First-principles data

| crystal | space group | functional | computed band gap with spin-orbit coupling [eV] |
|---|---|---|---|
| AgPt4Te8 | F-43m | r2SCAN+rVV10 | 0.00 |